Calculations on Sr2AuScO4 in Imma with r2SCAN yield a crystallographic density D$_{x}$ of 5.97 g/cm^3, a decomposition energy ΔE$_{d}$ (compound minus competing phases) of 51 meV atom⁻¹ and a cohesive energy of 5.53 eV atom⁻¹. Calculations on TlCuCd$_{2}$Sb$_{2}$Se$_{4}$S$_{2}$ in I-4, tetragonal with r2SCAN yield a crystallographic density D$_{x}$ of 5.64 g/cm^3, a decomposition energy ΔE$_{d}$ (compound minus competing phases) of 22 meV atom⁻¹ and a cohesive energy of 2.91 eV atom⁻¹. Calculations on WRe$_{8}$C in P-6m2, hexagonal with r2SCAN yield a crystallographic density D$_{x}$ of 20.11 g/cm^3, a decomposition energy ΔE$_{d}$ (compound minus competing phases) of 79 meV atom⁻¹, a cohesive energy of 7.55 eV atom⁻¹ and a DOS(E$_{F}$) of 0.63 per eV per atom. With r2SCAN+rVV10, we obtain for OF2 in Aea2 a crystallographic density D$_{x}$ of 2.16 g/cm^3, a decomposition energy ΔE$_{d}$ (compound minus competing phases) of 91 meV atom⁻¹ and a cohesive energy of 1.52 eV atom⁻¹.